Simulation summary

DD-r2SCAN gives Be on Al's site in α-Al2O3 in R-3c (net spin 1 μB at charge 0 and 0 μB at charge -1) (remark: such values missed their lab check) a relaxation energy (charge 0, from the geometry of charge -1) of 1.57 eV, a Huang Rhys factor (charge 0, from the geometry of charge -1) of 22, an effective phonon energy (charge 0, along the 0/-1 configuration coordinate) of 62 meV, a relaxation energy (charge -1, from the geometry of charge 0) of 1.69 eV, a Huang Rhys factor (charge -1, from the geometry of charge 0) of 23 and an effective phonon energy (charge -1, along the 0/-1 configuration coordinate) of 67 meV.